Calculated properties

Formula  Space group  Case  Method  Remark  Nearest-neighbor Li-O distance (charge state +1) [Å]  Li displacement from the ideal lattice site, charge state +1 [Å]  Nearest-neighbor Li-O distance (charge state -3) [Å]  Li displacement from the ideal lattice site, charge state -3 [Å]
ordered Hf0.5Zr0.5O2  P-1  Li(Hf), ordered alloy  r2SCAN  this charge state isn't settled  1.92  0.79  1.94  0.23